First-principles data

With r²SCAN with independent particles and HSE06's gap, we obtain for NbOBr2 (P-1) (gap: HSE06, wavelength: 589, thickness: 500) a polarization anisotropy of the absorption onset of 1.39 eV, an optical absorption coefficient α at 589 nm of 1.50 per μm, a photovoltaic efficiency limit for an absorber thickness of 500 nm of 13.4 % and an ion-clamped dielectric constant within the independent-particle approximation (IPA) of 5.53.
With r²SCAN with independent particles and HSE06's gap, we obtain for potassium cyanate (KOCN) (#166) (gap: HSE06, wavelength: 532, thickness: 500) a polarization anisotropy of the absorption onset of 0.78 eV, an optical absorption coefficient α at 532 nm of 0.00 per μm, an ion-clamped dielectric constant within the independent-particle approximation (IPA) of 2.20 and an Abbe number V_d of 53.6.
Calculations on KGe3TaO9 (P-6c2) (gap: HSE06, wavelength: 589, thickness: 500) with r²SCAN+rVV10 with independent particles and HSE06's gap yield a polarization anisotropy of the absorption onset of 0.33 eV, an optical absorption coefficient α at 589 nm of 0.00 per μm, a photovoltaic efficiency limit for an absorber thickness of 500 nm of 0.0 %, an ion-clamped dielectric constant within the independent-particle approximation (IPA) of 2.94 and an Abbe number V_d of 42.8.
With r²SCAN with independent particles and HSE06's gap, we obtain for GeS2 (Cmc21) (gap: HSE06, wavelength: 589, thickness: 500) a polarization anisotropy of the absorption onset of 0.90 eV, an optical absorption coefficient α at 589 nm of 0.00 per μm, a photovoltaic efficiency limit for an absorber thickness of 500 nm of 5.8 % and an ion-clamped dielectric constant within the independent-particle approximation (IPA) of 5.34.
With r²SCAN with independent particles and HSE06's gap, we obtain for B3AsSe3S3 (#205) (gap: HSE06, wavelength: 589, thickness: 500) a polarization anisotropy of the absorption onset of 0.00 eV, an optical absorption coefficient α at 589 nm of 0.00 per μm, a photovoltaic efficiency limit for an absorber thickness of 500 nm of 1.8 %, an ion-clamped dielectric constant within the independent-particle approximation (IPA) of 4.59 and an Abbe number V_d of 11.6.
Calculations on sodium tetrafluoroaurate (NaAuF4) (#140) (gap: HSE06, wavelength: 589, thickness: 500) with r²SCAN with independent particles and HSE06's gap yield a polarization anisotropy of the absorption onset of 0.05 eV, an optical absorption coefficient α at 589 nm of 0.00 per μm, an ion-clamped dielectric constant within the independent-particle approximation (IPA) of 2.65 and an Abbe number V_d of 41.3.
With r²SCAN with independent particles and HSE06's gap, we obtain for sodium hexafluorohafnate (Na2HfF6) (#162) (gap: HSE06, wavelength: 589, thickness: 500) a polarization anisotropy of the absorption onset of 0.16 eV, an optical absorption coefficient α at 589 nm of 0.00 per μm, an ion-clamped dielectric constant within the independent-particle approximation (IPA) of 2.04 and an Abbe number V_d of 92.0.
Calculations on MoSnO3F2 (#1) (gap: G0W0, wavelength: 589, thickness: 500) with r²SCAN with independent particles and G0W0's gap yield a polarization anisotropy of the absorption onset of 0.23 eV, an optical absorption coefficient α at 589 nm of 0.00 per μm, a photovoltaic efficiency limit for an absorber thickness of 500 nm of 0.0 %, an ion-clamped dielectric constant within the independent-particle approximation (IPA) of 3.92 and an Abbe number V_d of 24.0.
Calculations on HBO2 (P21) (gap: G0W0, wavelength: 157, thickness: 500) with r²SCAN+rVV10 with independent particles and G0W0's gap yield a polarization anisotropy of the absorption onset of 0.79 eV, an optical absorption coefficient α at 157 nm of 0.00 per μm, an ion-clamped dielectric constant within the independent-particle approximation (IPA) of 2.51 and an Abbe number V_d of 140.2.
Calculations on Be4Na7KI16 (#6) (gap: HSE06, wavelength: 589, thickness: 500) with r²SCAN+rVV10 with independent particles and HSE06's gap yield a polarization anisotropy of the absorption onset of 0.02 eV, an optical absorption coefficient α at 589 nm of 0.00 per μm, a photovoltaic efficiency limit for an absorber thickness of 500 nm of 0.0 %, an ion-clamped dielectric constant within the independent-particle approximation (IPA) of 3.45 and an Abbe number V_d of 26.6.
Calculations on niobium tetrabromide (NbBr4) (#12) with r²SCAN+D4 with independent particles and HSE06's gap yield a polarization anisotropy of the absorption onset of 0.24 eV.
Calculations on selenium dioxide (SeO2) (#135) (gap: HSE06, wavelength: 589, thickness: 500) with r²SCAN+rVV10 with independent particles and HSE06's gap yield a polarization anisotropy of the absorption onset of 0.10 eV, an optical absorption coefficient α at 589 nm of 0.00 per μm, an ion-clamped dielectric constant within the independent-particle approximation (IPA) of 3.93 and an Abbe number V_d of 29.6.
Calculations on ThTe2Br2 (#2) with r²SCAN+D4 with independent particles and HSE06's gap yield a polarization anisotropy of the absorption onset of 0.92 eV.
Calculations on SnGaBaH (#156) with an independent-particle absorption spectrum (r²SCAN, shifted to G0W0's gap) yield a polarization anisotropy of the absorption onset of 0.64 eV, a photovoltaic efficiency limit for an absorber thickness of 500 nm of 24.6 %, an optical absorption coefficient α at 1064 nm of 3.69 per μm, a birefringence at 1064 nm of 1.114, a n at 1064 nm of 4.20 and a calculated offset of the absorption edge above E_g of 0.03 eV.
Calculations on InMgP3O9 (#188) (gap: HSE06, wavelength: 589, thickness: 500) with r²SCAN with independent particles and HSE06's gap yield a polarization anisotropy of the absorption onset of 1.51 eV, an optical absorption coefficient α at 589 nm of 0.00 per μm, an ion-clamped dielectric constant within the independent-particle approximation (IPA) of 2.90 and an Abbe number V_d of 31.1.